DFT results

W(110) slab with a p(2×1) array of O adatoms in threefold-coordinated hollows (½ monolayer), Cl atom (in Cl3Hf; bonded to Hf, and to W of the surface) of reacted HfCl4 (split into Cl3Hf (on O and W) and Cl (on W)), θ = 0.88 nm⁻²
functional: RPBE ΔSCF on r2SCAN+rVV10 geometries
remark: its lab check passed, but had no case like this; other products may be lower
BE(Cl 2p3/2) relative to the Fermi edge with single-line experimental calibration: 199.05 eV

breakdown of Ir(CH₂CHCH₂)(CO)₃* into Ir(CO)₃* and CH₂CHCH₂* on an Ir(211) surface carrying a preadsorbed O layer of 7.7 atoms per nm², slab area 1.82 × 10⁻¹⁴ cm² per cell
functional: harmonic transition-state theory on r2SCAN+rVV10//rev-vdW-DF2
remark: the same calculation in rev-vdW-DF2 missed its lab check on clean surfaces' barriers; an adsorbed state may be short-lived; it may split as it lands; the barrier may be too high, as the path starts above the reactants' lowest state; a lower path may have been missed; may be too fast, as any rise to the separated fragments isn't counted
log₁₀ of the forward rate constant kf (s⁻¹) at 200 °C: 3.9
log₁₀ of the forward rate constant kf (s⁻¹) at 300 °C: 5.4
log₁₀ of the forward rate constant kf (s⁻¹) at 400 °C: 6.4

bare rutile TiO2(110), reaction Ti(dmae)2* + Hdmae(g) → Ti(dmae)3* + H* (on O) (dmae = 2-dimethylaminoethoxide) at a top Ti atom (originally bonded to 5 O), 1.15 nm² cell
functional: r2SCAN+rVV10
remark: not checked against measurements; a state may be metastable; crowded by its periodic images; sensitive to the slab's thickness
reaction energy of ligand uptake: -1.42 eV

α-quartz silicon(IV) oxide (space group No. 154), substitutional zirconium on the silicon site paired with substitutional aluminum on the silicon site, charge 0, spin 1/2, about C1 symmetry, nucleus: Si with 4 O at 1.60 to 1.62 Å, 3.46 Å from the atom with the most spin
functional: PBEsol on HSE06 geometries
remark: HSE06, which gave the structure, may spread the hole too far; the isotropic part lacks core polarization
isotropic ²⁹Si hyperfine parameter A_iso: 13.3 MHz
²⁹Si dipolar hyperfine coupling T (A∥ = a_iso + 2T): -0.74 MHz